Computed values

Hf3N4 in I4/mmm, #139
functional: DFT (r2SCAN)
bulk modulus: 239 GPa
expt.: Hf3N4 (cubic (c-Hf3N4), I-43d): bulk modulus 227 GPa